First-principles data

crystal; space group; theory; reflectivity for light of wavelength 450 nm [%]; reflectivity for light of wavelength 550 nm [%]; reflectivity for light of wavelength 633 nm [%]; reflectivity for light of wavelength 650 nm [%]
Mn2Ge; P-62m; DFT (r2SCAN); 49; 54; 59; 58
tetragonal Rh6Sr2P5; I4/mmm; DFT (r2SCAN); 43; 47; 47; 48
Nb2GaC; R-3m; DFT (r2SCAN); 51; 50; 50; 50
tetragonal AlZnZr2; I4/mmm; DFT (r2SCAN); 48; 48; 52; 52
tetragonal SnPt4La2Si3; P-4m2; DFT (r2SCAN); 45; 43; 49; 50
orthorhombic Zn2Mg5La; Immm; DFT (r2SCAN); 63; 69; 70; 70
Ti2TaNb; P4/mmm; DFT (r2SCAN); 49; 43; 52; 54
tetragonal Ru5NbY2B2; P4/mbm; DFT (r2SCAN); 55; 52; 48; 47
hexagonal Ga9Rh2Sr; P6/mmm; DFT (r2SCAN); 64; 61; 65; 66
hexagonal Pb3Zr5Sb; P63/mcm; DFT (r2SCAN); 47; 43; 50; 52
tetragonal CuIrHf2; P4/mmm; DFT (r2SCAN); 41; 52; 54; 55
TaRu3; Imm2; DFT (r2SCAN); 69; 66; 66; 66
tetragonal Ta3Sr4O10; I4/mmm; DFT (r2SCAN); 1; 15; 60; 61
Sc3Au9Zn2; Immm; DFT (r2SCAN); 47; 55; 63; 64
cubic Pd4EuK; F-43m; DFT (r2SCAN); 51; 52; 52; 55
orthorhombic SnGa10Zn2; Fmmm; DFT (r2SCAN); 90; 90; 90; 90
tetragonal AgPdLa2As2O2; P-4m2; DFT (r2SCAN); 34; 30; 21; 19
orthorhombic Zn9Ag2Sc3; Immm; DFT (r2SCAN); 48; 58; 65; 66
monoclinic InPdCa4; C2/c; DFT (r2SCAN); 57; 64; 67; 67
monoclinic La5PTe5; C2/m; r²SCAN+rVV10; 29; 25; 24; 22
monoclinic PtY4SeS2; P2/m; DFT (r2SCAN); 26; 30; 33; 33
tetragonal Rh2WMg; P4/mmm; DFT (r2SCAN); 57; 58; 59; 59
tetragonal BiPd8; I4/mmm; DFT (r2SCAN); 60; 65; 68; 69
tetragonal Zn3Rh; I4/mmm; DFT (r2SCAN); 39; 50; 54; 55